Calculated properties

triclinic C11H14N4O7 (space group No. 2); r2SCAN+rVV10; energy offset between the first and second valence bands: 0.30 eV
monoclinic KBe2B3O7 (space group No. 15); DFT-r2SCAN; energy offset between the first and second valence bands: 0.03 eV
monoclinic In3SbTe6 (space group No. 11); r2SCAN+rVV10; energy offset between the first and second valence bands: 0.32 eV
monoclinic Sr2SiSe2S2 (space group No. 11); r2SCAN+rVV10; energy offset between the first and second valence bands: 0.06 eV
cubic La3Cu3Bi4 (space group No. 220); r2SCAN+rVV10; energy offset between the first and second valence bands: 0.00 eV
Tl2Sn2S3 (space group C2/c); r2SCAN+rVV10; energy offset between the first and second valence bands: 0.00 eV
PbO2 (space group I4/m); DFT-r2SCAN; energy offset between the first and second valence bands: 0.00 eV
monoclinic BaNbO2(AsO4) (space group No. 14); DFT-r2SCAN; energy offset between the first and second valence bands: 0.00 eV
monoclinic Sr2BiScO6 (space group No. 14); DFT-r2SCAN; energy offset between the first and second valence bands: 0.00 eV
orthorhombic Rb2KCdF5 (space group No. 71); DFT-r2SCAN; energy offset between the first and second valence bands: 0.11 eV
triclinic C14H14O3P2S (space group No. 2); r2SCAN+rVV10; energy offset between the first and second valence bands: 0.00 eV
hexagonal ordered Li3As0.5P0.5 (space group No. 187); DFT-r2SCAN; energy offset between the first and second valence bands: 0.00 eV